| crystal | system | method | remark | result |
|---|---|---|---|---|
| EtNH2 adsorbed on Si(111), with one H on each top Si atom | coverage 0.87 per nm², intact | r2SCAN+rVV10 | - | Bader net charge on the adsorbed molecule or its fragments -0.01 e; ΔE_vac on adsorption 0.30 eV |
| CHCC/NiAl(100) (Al-terminated) | - | rev-vdW-DF2 | - | net adsorbate charge (Bader partitioning of the electron density) -2.34 e; work function change upon adsorption at one adsorbate per 1.0 nm² 0.08 eV; highest harmonic wavenumber of the adsorbate 3038 cm^-1 |
| CH3CH(CH2)OH adsorbed on Pt(111) | - | rev-vdW-DF2 | - | net adsorbate charge (Bader partitioning of the electron density) 0.08 e; work function change upon adsorption at one adsorbate per 1.29 nm² -0.88 eV; highest harmonic wavenumber of the adsorbate 3533 cm^-1 |
| Al(CH3CH(CH2)CH3)3I adsorbed on Al-terminated D0₂₃-ZrAl3(110) | - | rev-vdW-DF2 | an adsorbate has partly split | net adsorbate charge (Bader partitioning of the electron density) -0.87 e; work function change upon adsorption at one adsorbate per 2.45 nm² 0.02 eV; highest harmonic wavenumber of the adsorbate 3008 cm^-1 |
| HCO(ads) on Ru(0001) precovered with cyclopentadienyl (Cp) groups at 1.3 per nm² | slab cell with a surface area of 1.59 nm² | rev-vdW-DF2 | an adsorbed state may be short-lived | net adsorbate charge (Bader partitioning of the electron density) -0.48 e; ΔΦ (after minus before adsorption) -0.03 eV; highest harmonic wavenumber of the adsorbate 2799 cm^-1 |
| H2 adsorbed on Si-terminated PtSi(011) (axes b < a < c) precovered with 6.3 Cl per nm² | 1.58 nm² cell | rev-vdW-DF2 | - | net adsorbate charge (Bader partitioning of the electron density) 0.00 e; ΔΦ (after minus before adsorption) 0.00 eV; highest harmonic wavenumber of the adsorbate 4288 cm^-1 |
| adsorbed NiCl2 on the silicon-terminated (111) surface of NiSi2 already bearing 3.5 N(CH3)2 per square nanometer | slab cell with a surface area of 1.15 nm² | rev-vdW-DF2 | it may split as it lands | net adsorbate charge (Bader partitioning of the electron density) -1.10 e; ΔΦ (after minus before adsorption) 0.73 eV; highest harmonic wavenumber of the adsorbate 368 cm^-1 |
| c-C(CH2C)CHCHCHCH/Ir(100) | - | rev-vdW-DF2 | - | net adsorbate charge (Bader partitioning of the electron density) -0.34 e; work function change upon adsorption at one adsorbate per 1.19 nm² -1.15 eV; highest harmonic wavenumber of the adsorbate 3062 cm^-1 |
| SiHI2 on Si-terminated tetragonal MoSi2(112) with 5.6 preadsorbed I atoms per nm² | slab cell with a surface area of 1.24 nm² | rev-vdW-DF2 | the surface itself rearranges; the layer rearranges into a higher form than its reference, and a lower one may exist; the search may have missed a lower arrangement of the layer | net adsorbate charge (Bader partitioning of the electron density) -0.09 e; ΔΦ (after minus before adsorption) -0.04 eV; highest harmonic wavenumber of the adsorbate 2092 cm^-1 |
| Ti(OiPr)4 adsorbed on W(110), with half a layer of O in threefold hollows (2×1) | molecular adsorption, coverage 0.59 nm⁻² | r2SCAN+rVV10 | - | Bader net charge on the adsorbed molecule or its fragments 0.07 e; change in surface work function due to the adsorbate -1.22 eV |
| Zr(NEtMe)4 adsorbed on fluorinated bixbyite In2O3(111), with 3.4 bridging F per nm² | molecular adsorption, coverage 0.56 nm⁻² | r2SCAN+rVV10 | a bond of the surface opens | Bader net charge on the adsorbed molecule or its fragments 0.28 e; ΔE_vac on adsorption -0.96 eV |
| adsorbed TaBr5 on the aluminum-terminated (110) surface of Al3Ta already bearing 5.0 C2H5 per square nanometer | slab cell with a surface area of 1.4 nm² | rev-vdW-DF2 | - | net adsorbate charge (Bader partitioning of the electron density) -0.05 e; ΔΦ (after minus before adsorption) 0.25 eV; highest harmonic wavenumber of the adsorbate 271 cm^-1 |
| ScCp3 adsorbed on Al/Sc-terminated Al3Sc(111) precovered with 15.3 Al per nm² | slab cell with a surface area of 2.03 nm² | rev-vdW-DF2 | the surface itself rearranges | net adsorbate charge (Bader partitioning of the electron density) -0.13 e; ΔΦ (after minus before adsorption) -0.98 eV; highest harmonic wavenumber of the adsorbate 3167 cm^-1 |
| CH3C(C)NC(CH2)NC(CH2)CH2 adsorbed on Al/Cu-terminated η2-CuAl (001) (b < c < a axis convention) | - | rev-vdW-DF2 | - | net adsorbate charge (Bader partitioning of the electron density) -3.49 e; work function change upon adsorption at one adsorbate per 1.48 nm² -0.35 eV; highest harmonic wavenumber of the adsorbate 3117 cm^-1 |
| CoCp(CO)2 adsorbed on bare β-Si3N4(0001) | coverage 0.67 per nm², intact | r2SCAN+rVV10 | the surface is metastable, as it has a lower form | Bader net charge on the adsorbed molecule or its fragments -0.31 e; ΔE_vac on adsorption -0.62 eV |
| SiMe3(NMe2) adsorbed on fluorinated hexagonal La2O3(0001), with 15.0 F per nm² | molecular adsorption, coverage 0.83 nm⁻² | r2SCAN+rVV10 | one of several forms of this termination; the surface is metastable, as it has a lower form | Bader net charge on the adsorbed molecule or its fragments 0.10 e; ΔE_vac on adsorption -0.80 eV |